First-principles data

| compound | system | theory | remark | strain energy relative to the unstrained cell [meV per formula unit] | mean in-plane stress (positive for tension) [GPa] | imposed biaxial strain (positive values are tensile) [%] |
|---|---|---|---|---|---|---|
| SrTiO3 (perovskite, 8 f.u. cell, 4 Ba in place of Sr) | one quasi-random cell, (110) film clamped to the lattice of SrRuO3, space group Ama2 | r²SCAN+rVV10 | not checked against measurements; functionals give different space groups; for one orientation of the dopants | 11.8 | -3.3 | -1.03 |